First-principles data

## rubidium actinium palladium oxide (RbAcPd₆O₈) in Pm-3
r²SCAN results
field gradient Vzz (Rb): 0.00 ×10²¹ V/m²
field gradient Vzz (Ac): 0.00 ×10²¹ V/m²
field gradient Vzz (O): -15.7 ×10²¹ V/m²
field gradient's asymmetry (O): 0.00
quadrupole coupling size (O): 9.74 MHz
highest NQR line (O): 2.92 MHz

## CaLa₂PtAl₃Ge₂ in Amm2
r²SCAN results
interband ε2 (3 eV): 16
interband ε2 (5 eV): 8.0